Cu6TiWS8 [No. 216] / r²SCAN / magnetic moment 0.00 μB per atom
Pt5S2Br6 [Immm] / r²SCAN+rVV10 / magnetic moment 0.00 μB per atom
Ba2CeWO6 [No. 225] / r²SCAN / magnetic moment 0.20 μB per atom
Tl2SnF6 [P-3m1] / r²SCAN / magnetic moment 0.00 μB per atom
Ta2ReOs [No. 225] / r²SCAN / magnetic moment 0.00 μB per atom
Th4Ni3Pt [Amm2] / r²SCAN / magnetic moment 0.00 μB per atom
Cs2AgBSe4 [No. 2] / r²SCAN+rVV10 / magnetic moment 0.00 μB per atom
Ta2VCo3 [No. 194] / r²SCAN (remark: the magnetic order is undecided) / magnetic moment 0.21 μB per atom
CaSc3ZrSi5 [No. 11] / PBE / magnetic moment 0.00 μB per atom
Na2Ge [No. 129] / PBE / magnetic moment 0.11 μB per atom
TlLuF6 [P-6m2] / r²SCAN / magnetic moment 0.00 μB per atom
KMg4P3 [R-3m] / LAK / magnetic moment 0.00 μB per atom